Computed values

1. monoclinic PdAuZn (Cm): r²SCAN plasma frequency ωp 6.49 eV, RMS Fermi velocity 10.9 ×10⁵ m/s, ρλ 13.0 ×10⁻¹⁶ Ω m², plasma frequency along the direction where it is lowest 4.56 eV, largest intraband plasma frequency 8.16 eV, resistivity scaling figure of merit ρλ for the best axis 8.53 ×10⁻¹⁶ Ω m²
2. rhombohedral CaY2Al9 (R-3m): r²SCAN plasma frequency ωp 3.50 eV, RMS Fermi velocity 5.08 ×10⁵ m/s, ρλ 21.6 ×10⁻¹⁶ Ω m², plasma frequency along the direction where it is lowest 3.30 eV, largest intraband plasma frequency 3.59 eV, resistivity scaling figure of merit ρλ for the best axis 20.3 ×10⁻¹⁶ Ω m²
3. orthorhombic Y4Ni3Zn (Pmm2): r²SCAN plasma frequency ωp 3.28 eV, RMS Fermi velocity 3.52 ×10⁵ m/s, ρλ 17.6 ×10⁻¹⁶ Ω m², plasma frequency along the direction where it is lowest 2.04 eV, largest intraband plasma frequency 3.78 eV, resistivity scaling figure of merit ρλ for the best axis 13.4 ×10⁻¹⁶ Ω m²
4. tetragonal SrAg2Sn2 (P4/nmm): r²SCAN plasma frequency ωp 5.18 eV, RMS Fermi velocity 8.22 ×10⁵ m/s, ρλ 15.5 ×10⁻¹⁶ Ω m², plasma frequency along the direction where it is lowest 4.49 eV, largest intraband plasma frequency 5.49 eV, resistivity scaling figure of merit ρλ for the best axis 13.7 ×10⁻¹⁶ Ω m²
5. LaLuNi2Si4 (Amm2): r²SCAN plasma frequency ωp 4.43 eV, RMS Fermi velocity 6.03 ×10⁵ m/s, ρλ 15.8 ×10⁻¹⁶ Ω m², plasma frequency along the direction where it is lowest 3.49 eV, largest intraband plasma frequency 4.89 eV, resistivity scaling figure of merit ρλ for the best axis 13.2 ×10⁻¹⁶ Ω m²
6. monoclinic La6SiSe2S3 (C2/m): r2SCAN+rVV10 plasma frequency ωp 3.15 eV, RMS Fermi velocity 5.01 ×10⁵ m/s, ρλ 26.3 ×10⁻¹⁶ Ω m², plasma frequency along the direction where it is lowest 2.64 eV, largest intraband plasma frequency 3.40 eV, resistivity scaling figure of merit ρλ for the best axis 23.2 ×10⁻¹⁶ Ω m²
7. rhombohedral Dy2PtAl6Si4 (R-3m): r²SCAN plasma frequency ωp 4.00 eV, RMS Fermi velocity 7.41 ×10⁵ m/s, ρλ 24.0 ×10⁻¹⁶ Ω m², plasma frequency along the direction where it is lowest 1.95 eV, largest intraband plasma frequency 4.70 eV, resistivity scaling figure of merit ρλ for the best axis 17.6 ×10⁻¹⁶ Ω m²
8. CoNi14Pt (Amm2): r²SCAN plasma frequency ωp 5.40 eV, RMS Fermi velocity 3.34 ×10⁵ m/s, ρλ 7.96 ×10⁻¹⁶ Ω m², plasma frequency along the direction where it is lowest 5.07 eV, largest intraband plasma frequency 5.58 eV, resistivity scaling figure of merit ρλ for the best axis 6.97 ×10⁻¹⁶ Ω m²
9. trigonal La3Mg2Ga (P-3m1): r²SCAN plasma frequency ωp 2.92 eV, RMS Fermi velocity 3.12 ×10⁵ m/s, ρλ 19.1 ×10⁻¹⁶ Ω m², plasma frequency along the direction where it is lowest 2.90 eV, largest intraband plasma frequency 2.93 eV, resistivity scaling figure of merit ρλ for the best axis 18.9 ×10⁻¹⁶ Ω m²
10. tetragonal BaAuAl2Sn (I4mm): r²SCAN plasma frequency ωp 3.97 eV, RMS Fermi velocity 6.69 ×10⁵ m/s, ρλ 22.8 ×10⁻¹⁶ Ω m², plasma frequency along the direction where it is lowest 2.63 eV, largest intraband plasma frequency 4.50 eV, resistivity scaling figure of merit ρλ for the best axis 18.3 ×10⁻¹⁶ Ω m²
11. monoclinic Y6Si2PSe3 (C2/m): r²SCAN plasma frequency ωp 3.13 eV, RMS Fermi velocity 7.08 ×10⁵ m/s, ρλ 36.6 ×10⁻¹⁶ Ω m², plasma frequency along the direction where it is lowest 2.66 eV, largest intraband plasma frequency 3.46 eV, resistivity scaling figure of merit ρλ for the best axis 31.0 ×10⁻¹⁶ Ω m²
12. tetragonal MgZrAs (P4/nmm): r²SCAN plasma frequency ωp 4.79 eV, RMS Fermi velocity 5.99 ×10⁵ m/s, ρλ 14.3 ×10⁻¹⁶ Ω m², plasma frequency along the direction where it is lowest 4.08 eV, largest intraband plasma frequency 5.10 eV, resistivity scaling figure of merit ρλ for the best axis 12.3 ×10⁻¹⁶ Ω m²